When antimony replacing tellurium (Sb_{Te}) (next to 6 Sn) in monoclinic Sn₄Ge₂S₃Te₃ in Pm (1 in 6) is calculated with DFT (PBEsol), the substitutional energy is 0.61 eV.